Calculations on LiMgPtAs [F-43m] with LAK yield a calculated electronic band gap of 0.0 eV.

With r²SCAN, we obtain for Rb$_{2}$LiAuH$_{6}$ [I4/mmm] (+1% uniaxial strain along [100], other dimensions held) a calculated electronic band gap of 2.8 eV.

Calculations on LiNbRhIn [F-43m] with r2SCAN0 yield a calculated electronic band gap of 1.9 eV.

With r²SCAN, we obtain for Zn$_{3}$S$_{2}$Se [P6$_{3}$mc] (at 2 GPa) a calculated electronic band gap of 2.4 eV.

Calculations on Hf$_{3}$FeRh$_{2}$ [P4/mmm] (+2.4% biaxial strain in the (001) plane, other dimensions held) with MS-B86bl yield a calculated electronic band gap of 0.0 eV.

With revM06, we obtain for Al$_{3}$BNP$_{3}$ [Cm] (+1% biaxial strain in the (010) plane) a calculated electronic band gap of 2.3 eV.

Calculations on Ta$_{2}$MoS$_{4}$Te$_{2}$ [P3m1] with HSE06+D3(BJ) yield a calculated electronic band gap of 0.0 eV.

Calculations on RuPd$_{3}$Ir$_{2}$Si$_{3}$ [Ima2] with HSE12s+SOC yield a calculated electronic band gap of 0.0 eV.